First-principles data

Q: What does HSE06 ΔSCF on r2SCAN+rVV10 geometries give for a C atom (in C7H11Ru; bonded to H, 2 C and Ru) of the adsorbed product of the step O-H* + Ru(EtCp)(dmpd) → O-Ru(dmpd)* + EtCpH (dmpd = 2,4-dimethylpentadienyl) on α-cristobalite SiO2(101) with 4.9 single silanols per nm² (coverage 0.61 per nm²) (remark: its lab check passed, but had no case like this; the product may have lower forms)?
A: The C 1s XPS binding energy referred to the vacuum level of the surface before adsorption and calibrated to a single measured peak is 290.78 eV.

Task: estimate the HSE06 ΔSCF on r2SCAN+rVV10 geometries result for a C atom (bonded to H, N and C; one of 2 alike) of intact adsorbed pyridine on bare monoclinic HfO2(-111) (coverage 0.76 per nm²) (remark: its lab check passed, but had no case like this).
Answer: C 1s XPS binding energy referred to the vacuum level of the surface before adsorption and calibrated to a single measured peak 291.55 eV